We ran r2SCAN meta-GGA on SnNiMg₁₄ (P-6m2, No. 187) and found that its reflectance at a wavelength of 450 nm is 85 %, its reflectance at a wavelength of 550 nm is 83 %, its reflectance at a wavelength of 633 nm is 82 % and its reflectance at a wavelength of 650 nm is 82 %. We ran r2SCAN meta-GGA on La4Si3 (I-43d) and found that its elastic constant C11 is 102 GPa, its elastic constant C12 is 26.5 GPa and its elastic constant C44 is 27.0 GPa. We ran r2SCAN meta-GGA on ZnNi₃Sc₂ (P6₃/mmc, No. 194) and found that its occupation n_3d per Sc atom is 2.0, its centroid of the occupied Sc 3d PDOS (EF = 0) is -2.19 eV, its occupation n_3d per Ni atom is 8.9, its centroid of the occupied Ni 3d PDOS (EF = 0) is -2.09 eV, its occupation n_3d per Zn atom is 9.9 and its centroid of the occupied Zn 3d PDOS (EF = 0) is -7.44 eV. When InK₆Sb₃ (P1, No. 1) is calculated with r2SCAN+rVV10, the E_form is -0.58 eV/atom. When OsAgAc₂O₈ (P-1, No. 2) is calculated with r2SCAN meta-GGA, the E_form is -2.02 eV/atom. We ran r2SCAN+rVV10 on IrPt₂Te₆ (C2/m, No. 12) and found that its unscreened Drude plasma energy is 2.35 eV, its minimum Drude plasma frequency over polarization directions is 1.76 eV, its lowest bulk plasmon energy is 18.73 eV, its solar absorptance of an opaque sample is 54 %, its daylight transmittance of a 10 nm film is 28 % and its spectral width of the hyperbolic regime is 0.00 eV. When Ga₈Cu₂Ir (C2/m, No. 12) is calculated with r2SCAN meta-GGA, the ħω_p is 5.68 eV, the Fermi-surface rms average of vF is 8.42 ×10⁵ m/s, the electrical resistivity times electron MFP is 13.6 ×10⁻¹⁶ Ω m², the lowest plasma frequency ωp is 3.75 eV, the plasma frequency along the direction where it is highest is 6.70 eV and the ρλ product along the best axis is 10.1 ×10⁻¹⁶ Ω m². When IrNiSr₂O₆ (P2₁/c, No. 14) is calculated with HSE06 hybrid DFT, the largest sphere-integrated Ni moment magnitude is 1.72 μB, the largest sphere-integrated Ir moment magnitude is 1.23 μB and the largest sphere-integrated O moment magnitude is 0.21 μB.